{"compound": "ordered Sc0.5Al0.5N", "space_group": "P4/mmm", "method": "PW91", "remark": "doubtful: it includes the strain energy of another functional's geometry", "energy of formation [eV per atom]": -1.43}
{"compound": "YIn2GaN4", "space_group": "Cm", "method": "DFT-PBE", "energy of formation [eV per atom]": -0.35}